DFT results

* amorphous InGaZnO4 of low density (4.75 g/cm³), In atom (with a share of the trapped electrons; neighbours O at 2.13, 2.15, 2.25 and 2.33 Å; nearest metal In at 2.96 Å; 1.65 Å from the defect) at an O vacancy (charge 0; the missing O was bonded to 3 In; nearest metals In at 1.7 Å, In at 1.9 Å, In at 2.0 Å, Zn at 3.1 Å and Zn at 3.4 Å): LAK ΔSCF on r2SCAN geometries (remark: not checked against measurements; a learned potential made the glass) In 3d core-level binding energy shift relative to the In average in the defect-free film -0.56 eV
* α-quartz SiO2(0001) with 9.7 × 10¹⁴ F atoms/cm², etch step (*O)SiF3 + HF(g) + HF(g) → *OH + HF(g) + SiF4(g) (HF breaking the last Si-O back bond, with a second HF as the proton's relay; once the site has reacted with 1 HF), 1.44 nm² cell: r2SCAN+rVV10 (remark: the saddle covers only a later part of the step) change Δp in the outward component of the cell's electric dipole moment from the starting surface to the activated complex -0.15 e Å